AgGaGe$_2$Se$_6$(11$\bar{1}$) in Cc, alternate slab termination | r²SCAN+rVV10 (remark: may be polar) | surface energy σ: 0.43 J/m2
ZrSeS in P2$_1$/m | r²SCAN+rVV10 | formation energy from the elements: -1.68 eV/atom
Sr$_2$F$_5$ in Ibam | HSE06 hybrid DFT | computed energy gap: 0.00 eV
MgZnTi$_2$O$_6$ in R3 | derived from HSE06, and from the study of self-trapping (r²SCAN, with the carrier's self-interaction removed), with any spin-orbit correction | computed bandgap with any SOC correction, minus the depth of the electron polaron level: 3.53 eV
RbUBr$_6$(11$\bar{2}$0) in R$\bar{3}$ | the study of adsorption in HSE06 (starting from r²SCAN+rVV10's structures) | HSE06 adsorption energy of CO: -0.09 eV
Ti$_2$TlC(10$\bar{1}$1) in P6$_3$/mmc | r2SCAN meta-GGA | surface energy σ: 1.89 J/m2
Hf$_2$MoO$_6$(011) in P2$_1$/c | r²SCAN+rVV10 | workfunction: 4.82 eV
Ba$_2$MoO$_4$ in I4/mmm | r²SCAN+rVV10 | volume: 15.5 A^3/atom
Cd$_2$SiTe$_4$(101) in I$\bar{4}$2m | r2SCAN meta-GGA | ionisation energy: 5.51 eV
4H-ZnS in P6$_3$mc, Hg interstitial defect ($\mathrm{Hg_{i}}$) | the study of a defect in DD-RSH-CAM (with r²SCAN's lattice and size correction) | DD-RSH-CAM donor transition level below the conduction band minimum: 1.74 eV | distance of the deepest charge transition level from the closer band edge, calculated with DD-RSH-CAM: 1.90 eV
β-YAl$_3$(10$\bar{1}$1) in R$\bar{3}$m | DFT (PBEsol) | surface energy σ: 1.35 J/m2
CaNiP2O7 in P-1 | r²SCAN+U | particle elongation (Gibbs–Wulff construction): 1.173 | Wulff shape flatness: 1.41 | Wulff area ratio A$_{hkl}$/A$_{total}$ for the dominant form: 26 % | mean specific surface energy of the Wulff polyhedron: 0.56 J/m2 | E$_f$ of a 5 nm nanoparticle: -2.547 eV/atom | sphericity of the equilibrium crystal shape: 0.85
chalcopyrite ZnSiAs$_2$ in I$\bar{4}$2d | r2SCAN meta-GGA | ρ: 4.71 g/cm3 | energy relative to competing phases: -107 meV atom⁻¹ | atomisation energy per atom: 3.24 eV/atom [experiment: density 4.69 g/cm³ (298 K, pycnometry)]
Hf$_2$CuN(001) in Cmcm | DFT (PBEsol) | surface energy σ: 1.95 J/m2
Ba$_2$AgO$_2$Cl$_2$ in I4/mmm | r²SCAN+rVV10 | bulk modulus B: 65 GPa
MgBe2Se3 in Cmc21 | DD-RSH-CAM with spin-orbit coupling | computed minimum direct energy gap less the fundamental gap with the dielectric-dependent range-separated hybrid DD-RSH-CAM: 0.08 eV
Zn$_3$TeSe$_2$ in Cc, neutral Zn vacancy (VZn) | r²SCAN+rVV10 | vacancy-induced change in total magnetic moment: 0.81 μB
RbLaSe4 in P4/nbm, (113) surface | r²SCAN+rVV10 | surface energy σ: 0.49 J/m2
ZnSnAsP in I2$_1$2$_1$2$_1$ | r²SCAN+rVV10 | volume: 23.6 A^3/atom
Hf$_4$ZrC$_4$(31$\bar{2}$) in C2/m | r2SCAN meta-GGA | surface energy σ: 1.94 J/m2
WSeS in P-3m1 | r²SCAN+D4 | ρ: 8.37 g/cm3 | energy relative to competing phases: 11 meV atom⁻¹
GeS$_3$(001) in P2$_1$/m | r²SCAN+rVV10 | EA (semi-local DFT): 4.26 eV | semilocal ionisation potential IP = E$_{vac}$ − E$_V$: 5.11 eV
Tl$_2$HfBr$_6$ in R$\bar{3}$ | HSE06 hybrid DFT | computed direct gap E$_g$^dir: 4.10 eV | computed SOC-corrected band gap: 3.96 eV
Co$_{15}$Ga$_{16}$ in Fm$\bar{3}$m | r2SCAN meta-GGA | formation energy from the elements: -0.19 eV/atom
CdSnP$_2$ chalcopyrite | HSE06 hybrid DFT | computed energy gap: 1.20 eV [experiment: band gap 1.16 eV (300 K, reflectance spectra)]
AlSe(0001) in R$\bar{3}$m | r²SCAN+rVV10 | EA (semi-local DFT): 4.05 eV | semilocal ionisation potential IP = E$_{vac}$ − E$_V$: 5.43 eV
NiAs-type CuSn in P6$_3$/mmc | r2SCAN meta-GGA | formation energy from the elements: 0.01 eV/atom
Li$_4$Ni$_3$Sn$_3$Nb$_2$O$_{16}$ in Cm | r²SCAN+U | first-step weight loss due to O$_2$ release: 4.8 %
In3GaP4 in I-42m, (211) surface | r²SCAN+rVV10 | surface energy σ: 1.02 J/m2
Ti$_2$NbSi in P4$_2$/n | r2SCAN meta-GGA | shear elastic modulus: 67 GPa | Young's modulus: 173 GPa
KCu4S3 in P4/mmm | r2SCAN meta-GGA | ρ: 4.68 g/cm3 | energy relative to competing phases: 3 meV atom⁻¹ | atomisation energy per atom: 3.68 eV/atom | density of states at the Fermi level: 0.42 per eV per atom [experiment: density 4.565 g/cm³ (tetragonal, X-ray density)]
Ag$_{16}$HgCd$_7$Si$_8$S$_{32}$ in Cm | HSEsol | computed energy gap: 2.09 eV